DFT results

At the PBEsol on rescaled r2SCAN geometries level, a free-standing [100] nanowire (d = 0.49 nm) of niobium phosphide (NbP) (I4$_1$md) (4 atoms per unit cell, composition Nb$_2$P$_2$, T = 300 K, transport along the wire axis) (remark: not checked against measurements; gapped, so only thermal carriers conduct and the value is very unsure) shows a Sharvin conductance of 0.273 G₀, a ballistic electrical conductance divided by cross-section area of 0.112 ×10¹⁵ S/m², a ballistic conductance per unit area relative to bulk of 1.74 and a (σ/τ)/(σ/τ)_bulk at equal constant τ of 0.491. According to HSE06 on r2SCAN geometries, a Zn atom (bonded to 6 O at 2.00 to 2.48 Å) in amorphous In-Ga-Zn oxide (In:Ga:Zn = 1:3:6) (defect-free, quenched sample 4) (remark: such values missed their lab check; a learned potential made the glass) has a ⁶⁷Zn quadrupolar coupling constant C_Q of -17.4 MHz. According to r2SCAN meta-GGA, an In atom (bonded to 5 O at 2.04 to 2.61 Å) in a-InGaZnO$_4$ at a low density of 4.75 g/cm³ (defect-free, melt-quenched sample 4) (remark: such values missed their lab check, which had only other elements; a learned potential made the glass) has a ¹¹⁵In C_Q of -227 MHz and a η (EFG) of 0.62. According to PBE0-D3(BJ), gaseous Fe(C6H6)(C4H6) (C4H6: butadiene) has a μ of 2.05 D, a highest occupied molecular orbital (HOMO) energy of -5.34 eV, a calculated frontier orbital energy gap of 5.10 eV, a ZPVE of 503.9 kJ/mol, a S⦵(298 K) of 390 J/(mol K) and a harmonic ν̃ of the most intense IR band of 3122 cm-1. At the B3LYP-D4/C-PCM level, the first transition state in the aqueous cleavage of the Si-Si bond of Si(SiH3)3-SiH3 (a cluster model of silicon) by F⁻ (3 further explicit waters, etchant at 1 mol/L, direct path with no adduct; at this point: Si-F forms and Si-Si breaks) shows a r(Si–Si_leaving) of 3.207 Å, a magnitude of the imaginary wavenumber of 71 cm-1, a Si···F distance for the bond being formed of 1.663 Å and a ∠(incoming group···central atom–leaving group) of 78 °. According to DFT (PBEsol), an aluminum–vacancy defect pair ($\mathrm{Al_{Ir}}$–$\mathrm{V_{Ir}}$) in face-centered cubic iridium (lowest-energy state along the hop path) (remark: this method missed its lab check) has a trace of the relaxation volume tensor of -5.4 Å^3. According to HSE06 hybrid DFT, Fe on Si's site in 4H-SiC (P63mc) (4H polytype, charge -1, spin 5/2, on the hexagonal site of Si, about C3v symmetry, nucleus: C with 3 Si at 1.84 to 1.85 Å and 1 Fe at 2.01 Å, 2.01 Å from the atom with the most spin, mean of 3 alike) has an A$_{iso}$(¹³C) of 3.38 MHz, a dipolar part of the ¹³C hyperfine interaction, (A∥ − A$_{iso}$)/2 of 2.81 MHz, a net spin within the atom's Voronoi cell of 0.143 electrons, a s contribution to the site's PAW-sphere spin magnetisation of 0.004 electrons and a p-projected spin magnetization within the atom's PAW sphere of 0.062 electrons. At the ωB97M-V without VV10//ωB97X-D3(BJ) level, gaseous Ru(OAc)3 (name: tris(acetato)ruthenium) shows a molecular dipole moment of 0.14 D. At the rev-vdW-DF2 level, the decomposition of chemisorbed or physisorbed AlClI$_3$ to surface-bound AlClI$_2$ and I on Al/Co-terminated CoAl(110) (remark: this method puts whole depositions too far uphill; an adsorbate has partly split) shows a ΔE of reaction with adsorbates at infinite separation of -1.73 eV. According to HSE06 on r2SCAN geometries, an In atom (neighbours O at 2.08, 2.14, 2.26 and 2.26 Å; H at 1.76 Å; nearest metal In at 3.26 Å; 1.76 Å from the defect) at interstitial H (charge -1; as H on metal; nearest metals In at 1.8 Å, In at 2.1 Å, Ga at 2.9 Å, In at 3.6 Å and In at 3.7 Å) in amorphous multicomponent oxide with In, Ga and Zn cations in a mole ratio of 10:1:1 (remark: such values missed their lab check, which had only other elements; a learned potential made the glass; usually not the lowest form at this charge) has a ¹¹⁵In C_Q of -403 MHz and a η (EFG) of 0.62. At the one-shot HSE06 on r2SCAN+rVV10 orbitals and geometries level, a vacuum-separated Hf$_{0.5}$Zr$_{0.5}$O$_2$ (001) slab containing 6 cation planes and constructed from the antipolar orthorhombic structure (space group Pbca) (indexed on a 10.0 × 5.2 × 5.1 Å cell, Hf and Zr in alternate planes, in-plane lattice relaxed, with areas as cut, bare) (remark: not checked against measurements; the k-mesh can miss a band edge) shows an average ionization potential of the two surfaces of 7.82 eV, a mean electron affinity of the two faces of 2.72 eV and a calculated band gap (counting any surface states) of 5.11 eV. At the rev-vdW-DF2//r2SCAN+rVV10 level, pyridine adsorbed on amorphous Al2O3 with 7.2 OH per nm² (molecular adsorption, coverage 0.90 nm⁻²) (remark: not checked against measurements; one small patch, and a learned potential made the glass; the surface is metastable, as it has a lower form) shows a ΔE$_{ads}$ (negative means binding) of -1.35 eV. According to r2SCAN+rVV10 with HSE06 band edges, a carbon-for-gallium substitution in zinc-blende gallium antimonide (F$\bar{4}$3m) (remark: an unsure finite-size correction; a lower state may be missing; spin-orbit coupling matters here, and is left out; this method missed its lab check) has an acceptor ionization energy (0/-1) of 0.70 eV and a (0/-1) charge transition level below the CBM of 0.18 eV. According to scalar-relativistic CCSD(T), a neutral C atom interacting with a neutral Cs atom in vacuum (lowest-lying state found, classical elastic scattering, repulsive part of the interaction, vs. relative kinetic energy) (remark: not checked against measurements) has a σ$_{MT}$(E = 100 eV) of 3.16 Å², a σ$_{MT}$(E = 300 eV) of 1.76 Å², a σ$_{MT}$(E = 1000 eV) of 0.815 Å² and a σ$_{MT}$(E = 3000 eV) of 0.351 Å². According to HSE06 on r2SCAN+rVV10 geometries, P21/c-phase ZrO$_2$ with 3.12% of cation sites Al, 3.12% of cation sites Y and 1.56% of O sites vacant to compensate charge (unstressed, disorder represented by a single Zr$_{30}$AlYO$_{63}$ quasirandom cell) (remark: not checked against measurements) has an energy of the highest filled state with respect to the polar Pca2_1 phase's, with the anions as the alignment reference of -0.04 eV and a conduction-band offset relative to the polar Pca21 phase (anion-aligned) of 0.02 eV. At the r2SCAN ΔSCF on r2SCAN+rVV10 geometries level, a surface Si atom (bonded to 3 O, and to N of the adsorbate; 1.0 Å below the adsorbate-free surface's top heavy atom) beside reacted NH (turned into H2NO (with OH from the slab, on Si)) on α-quartz SiO$_2$(0001) with a geminal silanol density of 9.7 nm⁻² (adsorbed at a surface density of 0.70 × 10¹⁴ per cm²) (remark: its lab check passed, but had no case like this; other products may be lower) shows a Si 2p3/2 binding energy (referenced to the vacuum level of the adsorbate-free surface, calibrated to one measured line) of 108.35 eV, a Si 2p3/2 BE shift from the substrate signal of -0.34 eV, a ΔBE_initial(Si 2p3/2) vs. substrate peak of -0.39 eV and a Si 2p3/2 core-level shift from the substrate line (final-state part only) of 0.05 eV. According to a mean-field microkinetic model on rev-vdW-DF2 (worse than guessing on published processes), thermal ALD of Rh on Rh(111) from RhCp(CO)2, then NH3, then H2 (doses: 10 Pa for 2 s then 100 Pa for 10 s then 100 Pa for 10 s, with 5 s purges) (remark: this model missed its lab check; the model has no sink for the precursor's carbon, so any that stays limits growth; the precursor may go on decomposing, so the real window may end far lower; the film may be impure; the window has gaps) has a minimum temperature of the ALD window, scanned from 50 to 400 °C of 100 °C. At the r2SCAN meta-GGA level, an O atom (bonded to 1 In and 3 Zn; 3.91 Å from the defect) at an O vacancy (charge 0; the missing O was bonded to 1 In, 2 Ga and 1 Zn; nearest metals Ga at 1.5 Å, In at 1.9 Å, Zn at 2.0 Å, Ga at 2.4 Å and In at 3.2 Å) in amorphous multicomponent oxide with In, Ga and Zn cations in a mole ratio of 2:1:3 (remark: not checked against measurements; a learned potential made the glass; with the core hole its sign may differ) shows an O 1s BE shift (initial state only) vs. mean O BE of the defect-free film of -0.54 eV and an initial-state chemical shift of the O 1s XPS binding energy from the same atom's defect-free value of -0.09 eV. At the ωB97M-V//ωB97X-D3(BJ) level, the gas-phase dissociative electron attachment e⁻ + IrCp(PH3) → Ir(PH3)⁻ + Cp (remark: not checked against measurements; a ground state's spin is unsure) shows a minimum energy thermochemically required for the reaction at 0 K of 2.73 eV. At the B2GP-PLYP-D3(BJ)//ωB97X-D3(BJ) level, the reaction GaCl$_2$I(g) → GaClI(g) + Cl(g) (remark: not checked against measurements) shows an energy required to break the bond at T = 0 K of 4.01 eV. According to harmonic transition-state theory on RPBE//rev-vdW-DF2, the rearrangement of the cyclic adsorbate CCCH$_2$CCHCHCHCH to adsorbed CH$_2$CCHCHCHCHCC on the silicon-terminated (011) facet of PtSi in the b < a < c setting has a log10 of the forward rate constant in s⁻¹ at 200 °C of 13.0, a log10 of the forward rate constant in s⁻¹ at 300 °C of 13.1, a log10 of the forward rate constant in s⁻¹ at 400 °C of 13.1 and a common logarithm of the rate constant of the back reaction in s⁻¹ at 300 °C of 3.9. According to r2SCAN meta-GGA, an In atom (bonded to 6 O at 2.06 to 2.42 Å) in amorphous In-Ga-Zn oxide (In:Ga:Zn = 3:1:2) (defect-free, quenched sample 1) (remark: such values missed their lab check, which had only other elements; a learned potential made the glass) has a ¹¹⁵In C_Q of -228 MHz and a η (EFG) of 0.45. According to r2SCAN ΔSCF on r2SCAN+rVV10 geometries, an N atom (bonded to 3 Ru of the surface) of adsorbed atomic N on Ru(0001), with a quarter layer of O in hcp hollows (2×2) (coverage 0.99 per nm²) has a N 1s binding energy (referenced to the Fermi level, calibrated to one measured line) of 396.86 eV. According to PBEsol ΔSCF on HSE06 geometries, an N atom (bonded to 3 Si at 1.70 to 1.79 Å; 3.3 Å from the defect's centre; 3.7 Å into the amorphous Si3N4 from the interface) at an N vacancy (charge 0; spin moment 1 μB; 5.8 Å into the amorphous Si3N4 from the interface) in a stack of SiO2 on Si3N4 (remark: atoms' shifts narrowly missed their lab check; one small model of the interface; atoms move off their sites) has a N 1s core-level shift in the initial-state approximation, relative to the average for atoms inside the amorphous Si$_3$N$_4$ in the absence of the defect of -0.26 eV and a final-state contribution to the N 1s core-level shift relative to the mean line inside defect-free amorphous Si$_3$N$_4$ of -0.03 eV. According to ωB97M(2)//PBE0-D3(BJ), the gas-phase reaction AsH2(NH2) → AsH2 + NH2 (remark: not checked against measurements) has a BDE at 298 K of 275.1 kJ/mol. According to PBEsol on r2SCAN geometries, the I2 stacking fault on (0001) in a random wurtzite Ga0.833Sc0.167N alloy (no solute redistribution) (remark: the same calculation in r2SCAN missed its lab check) has a fault energy per unit area of 128 mJ/m². According to r2SCAN+rVV10, GeO$_2$ in its rutile form (stress-free, space group P42/mnm, the ideal rutile cell's axes a ≤ b) has a unit-cell dimension a of 4.404 Å, a lattice parameter b of 4.404 Å, a lattice parameter c of 2.875 Å and a cell volume divided by the number of formula units of 27.87 Å^3. At the HSE06 ΔSCF on r2SCAN+rVV10 geometries level, an Al atom (in C4H10AlO; bonded to O and C, and to 3 N of the surface) of the adsorbed product of the step N-H* + AlMe2(OiPr) → N-AlMe(OiPr)* + CH4 on β-Si3N4(0001) with 6.0 NH2 and 6.0 NH per nm² (coverage 0.67 per nm²) (remark: not checked against measurements; the product may have lower forms) shows an Al 2p3/2 XPS chemical shift with respect to Al bound to O and 2 C in gas-phase dimethylaluminium isopropoxide of -2.23 eV. At the HSE06 hybrid DFT level, a single N-for-O substitution in an amorphous oxide with cation composition In:Ga:Zn = 2:1:1 (O site, original bond lengths 1.79 Å (Ga), 1.93 Å (Zn), 2.08 Å (In)) (remark: a learned potential made the glass; not checked against measurements, and a related check on crystals missed; a single hole may be bound too weakly; one site in one model) shows a donor ionization energy (+1/0) of 0.56 eV, a (0/-1) charge transition level below the CBM of 0.06 eV, a (+1/0) charge transition level above the VBM of 1.78 eV and an acceptor ionization energy (0/-1) of 2.29 eV. At the HSE06 hybrid DFT level, a fluorine-for-arsenic substitution in cubic aluminum arsenide shows a F–Al nearest-neighbour bond length for charge +2 of 1.92 Å, a displacement of F from the lattice site in charge state +2 of 0.92 Å, a F–Al nearest-neighbour bond length for charge 0 of 1.87 Å and a displacement of F from the lattice site in charge state 0 of 1.27 Å. According to CCSD(T)//ωB97X-D3(BJ), the gas-phase dissociative electron attachment e⁻ + SnH(OMe) → Sn(OMe) + H⁻ (remark: not checked against measurements) has a minimum energy thermochemically required for the reaction at 0 K of 1.96 eV. According to r2SCAN+rVV10, the etch step (*Ge)(*GeH)2GeH + H2O(g) → (*Ge)(*GeH)2Ge(OH) + H2(g) (H2O replacing H) on H-covered Ge(110) with one adatom bound to each topmost Ge (1.36 nm² supercell) (remark: its k-points omit Γ, so the gap may be too wide) has a vacuum-referenced energy of the slab's lowest unoccupied state after reaction and desorption of any volatile product of -3.01 eV.